DFT results

| Compound | Symmetry | System | Method | Ionisation energy [eV] |
|---|---|---|---|---|
| Hg(NO₃)I (mercury(II) iodide nitrate) | Pnma, no. 62 | (001) slab, I termination above 2 O, from the bulk band edges | r²SCAN+rVV10 | 6.83 |
| ordered Cd₀.₅Zn₀.₅Te(100) surface | P4̄m2, no. 115 | ZnTe termination above CdTe, from the bulk band edges | HSE06 | 5.68 |
| GdBiO₄(110) surface | C2/c, no. 15 | O termination above Bi, from the bulk band edges | HSE06 | 6.43 |
| Sr₃Cu₂Fe₂O₅Se₂(001) surface | I4/mmm, no. 139 | half a layer of Cu termination above Se, from the bulk band edges | HSE06 | 5.41 |
| C₁₂H₈Ca₂O₆(010) surface | P2₁/c, no. 14 | H termination above HO₂, from the bulk band edges | HSE06 | 6.25 |
| MgAl₂Se₄(0001) surface | R3̄m, no. 166 | Se termination above Al, from the bulk band edges | HSE06 | 5.45 |
| GaCrSnO₆(101) surface | P4₂nm, no. 102 | O termination above GaO, from the bulk band edges | r2SCAN | 7.83 |
| CaMn2P2 | P-3m1 | (10-10) surface, ending in MnP over Ca, from the bulk band edges | r2SCAN | 4.88 |